Q: What does r²SCAN+rVV10 give for HBr on chlorinated r-TiO2(110) with terminal and bridging Cl densities of 2.6 and 2.6 nm⁻² (coverage 0.87 per nm², intact) (remark: at best metastable, as a reacted form is lower in r2SCAN+rVV10)?
A: The shortest bond from adsorbate Br to surface Ti is 2.94 Å, the shortest hydrogen bond (Br-H···Cl, from the adsorbate's H to the acceptor) is 2.21 Å and the largest change in Br-H bond length on adsorption is 0.027 Å.

Task: estimate the binary-encounter-Bethe (BEB) theory on Hartree-Fock orbitals with an ωB97M-V threshold result for gaseous HfH2F (name: fluorodihydridohafnium) (remark: not checked against measurements; Hartree-Fock's electronic state may differ from DFT's; a structure keeps a stray imaginary mode).
Answer: peak total electron-impact ionization cross section 6.35 Å² and electron energy at the peak of the ionization cross section 71 eV

Task: estimate the r²SCAN+rVV10 result for the reaction Sb (adatom) + Si (top layer) → Sb (top layer) + Si (adatom) (incorporation of an adatom) on clean Si(001)-2×1 (2.36 nm² cell) (remark: not checked against measurements).
Answer: incorporation energy (negative if favourable) -0.30 eV

Q: What does ωB97M-V//r²SCAN+rVV10 give for tetrakis(dimethylamido)hafnium adsorbed on a full inhibitor layer of 1,2,4-triazole (bound by triazole + NH2* → C2H2N3* + NH3; 3.4 per nm²), less one molecule per cell, on a-Si3N4 with an areal density of 4.3 per nm² for NH2 and 4.3 per nm² for NH (1.16 nm² cell) (remark: not checked against measurements; one patch of a glass that a learned potential made; the slab has a lower form)?
A: The molecular adsorption energy (negative if bound) is -1.58 eV.